According to r2SCAN+rVV10, AgInGeSe$_{4}$ in I-4 has a highest phonon frequency ω$_{max}$ of 290 cm^-1, a maximum longitudinal phonon frequency at the Gamma point of 289 cm^-1, a mean phonon frequency of 141 cm^-1, a Debye characteristic temperature from the first moment of the phonon spectrum of 270 K, a widest gap in the phonon density of states of 44 cm^-1 and a zero-point vibrational energy of 26.2 meV atom⁻¹. At the r2SCAN level, triclinic strontium pyrovanadate shows a highest phonon frequency ω$_{max}$ of 970 cm^-1, a maximum longitudinal phonon frequency at the Gamma point of 970 cm^-1, a mean phonon frequency of 369 cm^-1, a Debye characteristic temperature from the first moment of the phonon spectrum of 707 K, a widest gap in the phonon density of states of 165 cm^-1 and a zero-point vibrational energy of 68.6 meV atom⁻¹.